Calculated properties

At the DFT (r2SCAN) level, the (110) surface of Sc5PdGa4 in P4/mmm (7.0 Å film) shows a mean distance to the closest neighbouring atom of 2.849 Å, a film thickness t from the outermost nuclear positions of 5.108 Å and a minimum interatomic distance of 2.646 Å.

At the DFT (PBEsol) level, ZrPbO4 in I41/a shows an elastic stiffness coefficient c13 of 94.77 GPa, an elastic stiffness coefficient c33 of 255.8 GPa, an elastic stiffness coefficient c44 of 29.70 GPa, a Poisson's ratio ν_H in the Hill approximation of 0.395, a polycrystalline longitudinal elastic wave velocity v_l of 5.167 km s⁻¹ and a transverse elastic wave velocity in the polycrystal of 2.156 km s⁻¹.

At the DFT (LDA) level, the (10-11) surface of AlP3 in R-3m (10.2 Å film) shows an E_vac − E_VBM of 4.83 eV.

At the DFT (r2SCAN) level, Se_S (site 3 of 3) in Hg2AgBS4 in Pmn2_1 (substitution level 1/16) shows an a-axis lattice constant of 7.825 Å, a b-axis lattice constant of 6.642 Å, a unit-cell parameter c of 6.469 Å, an avg. dopant–NN distance of 2.103 Å and a relative change in volume per atom of 0.916 %.